compound	case	method	remark	binding energy E_b of the hafnium 4f7/2 level with respect to the vacuum level of the surface without adsorbates (calibrated to one measured line) [eV]
amino-functionalized (001) facet of monoclinic-phase HfO₂, carrying 3.8 NH₂ bridges and 3.8 OH bridges per nm²	Hf atom (bonded to 4 N, and to O and N of the surface) of intact adsorbed Hf(NMe2)4, areal coverage of 0.95 per square nanometer	r²SCAN ΔSCF on r²SCAN+rVV10 geometries	its lab check passed, but had no case like this; the surface is metastable, as it has a lower form; its calibration, in a metal, may not carry over; at best metastable, as a reacted form is lower; less sure for a transition metal in a compound	19.90